compound & space group & system & theory & work function [eV] \\
\hline
CuAgInSn & P3m1 & (11-20) surface, 6.4 Å film & DFT-PBEsol & 4.27 \\